DFT results

ZrIr6Zn5 in Cmmm / DFT-r2SCAN / reflectivity at 450 nm 47 % / reflectivity at 550 nm 46 % / reflectivity at 633 nm 47 % / reflectivity at 650 nm 47 %
TlLiNa2Cl4 in Cmcm / r2SCAN+rVV10 / valence-band separation E_v1 − E_v2 0.00 eV